DFT results

| crystal | symmetry | system | method | remark | result |
|---|---|---|---|---|---|
| NbTiO₄ (niobium titanium oxide) | P4/mmm | under uniaxial strain of -0.8% in the [001] direction | DFT (PBEsol) | - | density of electronic states g(E) within roughly 0.2 eV on either side of the Fermi level 0.616 states/eV per atom; spin polarization ratio near the Fermi energy 90.94 %; maximum local spin moment 0.374 μB; energy relative to the unstrained structure 1.047 meV atom⁻¹; uniaxial normal stress (compression negative) -4.245 GPa |
| LaLuTa₂S₈ (lanthanum lutetium tantalum sulfide) | Cm | at the lattice parameters of LaScTa₂S₈ | HSE06+D3(BJ) | - | calculated direct gap Eg,dir 1.707 eV |
| VWSSe₃ | P3m1 | +3% (0001) biaxial strain | PBE+D3(BJ) | - | (0001) out-of-plane strain -1.067 % |
| AlCl₃ (aluminum chloride) | R3̄c | - | AM05 | - | isotropic shear modulus μ (Hill approximation) 32.66 GPa; Young's modulus (Voigt–Reuss–Hill average) 75.28 GPa; elastic constant C11 67.08 GPa; elastic constant C12 4.04 GPa; elastic constant C13 24.55 GPa |
| GaAlNP | P3m1 | - | DFT (LDA) | - | heat of formation -0.66 eV atom⁻¹ |
| Hf₂ZrNb₂N₅ (hafnium zirconium niobium nitride) | Immm | - | LAK | - | density of electronic states g(E) within roughly 0.2 eV on either side of the Fermi level 0.439 states/eV per atom |
| ThInTe (thorium indium telluride) | P4/nmm | - | PET-OMat-S (machine-learned potential) | - | heat of formation -0.81 eV atom⁻¹ |
| HfSnS₄ (hafnium tin sulfide) | Cmmm | at 0.5 gigapascals | DFT (PBE) | - | volume per atom 23.2 Å3/atom |
| NbMo₂ReS₈ (niobium molybdenum rhenium sulfide) | P6̄m2 | -1.5% (0001) biaxial strain | PBE+D3(BJ) | - | (0001) out-of-plane strain 0.540 % |
| WReS₄ (tungsten rhenium sulfide) | - | 2D sheet | MS2 | doubtful: the cell may not be fully relaxed | work function φ 4.29 eV |
| HgZn₂PSb | P4mm | at the lattice parameters of HgZn₂PAs | PBE+D3(BJ) | doubtful | density of electronic states g(E) within roughly 0.2 eV on either side of the Fermi level 0.356 states/eV per atom |
| IrCo₃Si₄ (iridium cobalt silicide) | Pm | - | DFT (LDA) | - | density of electronic states g(E) within roughly 0.2 eV on either side of the Fermi level 0.472 states/eV per atom; spin polarization ratio near the Fermi energy -8.83 %; maximum local spin moment 0.153 μB |